Calculations on Ba3Au (space group Immm) with DFT-PBEsol yield an atomic volume of 50.4 Å³ per atom.